Computed values

We ran r2SCAN+U on Pb5MnSb2O11 (Cmcm, No. 63) and found that its Bader volume averaged over Pb sites is 22.7 Å³, its Bader volume averaged over Mn sites is 10.6 Å³, its Bader volume averaged over Sb sites is 9.2 Å³ and its Bader volume averaged over O sites is 13.4 Å³.

We ran r²SCAN on La2Ni3IrGe4 (P-4m2, No. 115) and found that its formation energy is -0.75 eV per atom.

We ran r²SCAN on Ba3SrGe2 (Ibam, No. 72) and found that its bulk modulus (K) is 17.8 GPa.

We ran r2SCAN shifted to the HSE06 gap on MgNb2Rh3Bi3 (Cc) and found that its long-wavelength index of refraction is 4.36, its optical dielectric constant is 19.0, its n at 589 nm is 5.83, its long-wavelength birefringence is 0.056, its refractive-index anisotropy at 589 nm is 0.544 and its direct absorption edge (α = 1 μm⁻¹) is 1.50 eV.

We ran r2SCAN+U shifted to the HSE06 gap on Sr2FeO3Cl (P4/nmm, No. 129) and found that its long-wavelength index of refraction is 1.94, its optical dielectric constant is 3.76, its n at 589 nm is 1.99, its long-wavelength birefringence is 0.038, its refractive-index anisotropy at 589 nm is 0.053 and its reciprocal dispersive power is 24.

We ran r²SCAN on the 193Ir nuclear gamma resonance (NGR) spectrum of TaMnCoIr (Pmmm, No. 47) and found that its Ir Mössbauer isomer shift with respect to iridium metal is 1.38 mm/s.

We ran r²SCAN on Ba2LaRuO6 (C2/m, No. 12) and found that its Ba 5p PDOS per atom integrated over occupied states is 5.9, its centre of gravity of the occupied Ba 5p states with respect to the top of the valence band is -11.54 eV, its La 5d PDOS per atom integrated over occupied states is 1.4, its centre of gravity of the occupied La 5d states with respect to the top of the valence band is -3.02 eV, its La 4f PDOS per atom integrated over occupied states is 0.3 and its centre of gravity of the occupied La 4f states with respect to the top of the valence band is -1.96 eV.

When LaIrSn2 (Cmcm, No. 63) is calculated with r²SCAN, the La 5d partial density of states at the Fermi level per eV per La atom is 0.53, the La 4f partial density of states at the Fermi level per eV per La atom is 0.089, the Ir 5d partial density of states at the Fermi level per eV per Ir atom is 0.42, the Sn 5s partial density of states at the Fermi level per eV per Sn atom is 0.044 and the Sn 5p partial density of states at the Fermi level per eV per Sn atom is 0.26.